Computed values

reaction Ti(CH3CH(CH3)O)4(g) + Al(CH3CH(CH2)CH3)3(g) → TiAl(s) + 47/16 CH3C(CH2)CH3(g) + 15/4 CH3CH(CH3)OH(g) + 1/4 CH3CHCH2(g) + 1/4 CO(g) by optB88-vdW//rev-vdW-DF2 (remark: this method missed its lab check, putting depositions too far uphill) => ΔE_rxn (electronic) 6.70 eV, ΔG_rxn (200 °C, each gas at 1 bar) 2.55 eV, ΔG_rxn (300 °C, each gas at 1 bar) 1.75 eV, ΔG_rxn (400 °C, each gas at 1 bar) 0.95 eV
reaction WF6(g) + 5 SiH3N(CH3)2(g) → WSi2(s) + 5 HN(CH3)2(g) + 3 SiF2(g) + 5 H2(g) by rev-vdW-DF2 (remark: this method missed its lab check, putting depositions too far uphill) => ΔE_rxn (electronic) -0.53 eV, ΔG_rxn (200 °C, each gas at 1 bar) -4.85 eV, ΔG_rxn (300 °C, each gas at 1 bar) -5.75 eV, ΔG_rxn (400 °C, each gas at 1 bar) -6.63 eV